Simulation summary

formula & case & theory & remark & result \\
\hline
free-standing (101) slab of polar orthorhombic (Pca21) ZrO$_2$ with 8 cation layers & polar along c, unpassivated, lateral cell optimized, areas and face polarities as cut & r²SCAN+rVV10 & not checked against measurements; the film left that phase as it relaxed, and what it became depends on the search & excess energy per surface area (mean of both faces, relative to the crystal) 2.028 J/m²; energy relative to the bulk monoclinic (P21/c) phase 621.6 meV per cation; vacuum level at the polarization's positive face minus that at its negative face -1.05 eV \\
a free-standing (011) film of 8 cation layers cut from polar orthorhombic (Pca21) Hf0.5Zr0.5O2 & polar axis c, Hf and Zr in alternate planes, with 3 HF taken up on each face per 37 Å² cell & r²SCAN+rVV10 & not checked against measurements; includes the effect of the field from its faces' net charge & excess energy per surface area (mean of both faces, relative to the crystal and free HF at 0 K) -0.678 J/m²; energy relative to the bulk monoclinic (P21/c) phase and free HF at 0 K -159.5 meV per cation \\
a free-standing (100) film of 4 cation layers cut from tetragonal (P42/nmc) HfO2 & indexed on a 3.6 × 3.6 × 5.2 Å cell, bare & r²SCAN on r²SCAN+rVV10 geometries & not checked against measurements; the film left that phase as it relaxed, and what it became depends on the search & excess energy per surface area (mean of both faces, relative to the crystal) 1.269 J/m²; energy relative to the bulk monoclinic (P21/c) phase 875.5 meV per cation; magnitude of the difference between its faces' vacuum levels 0.00 eV \\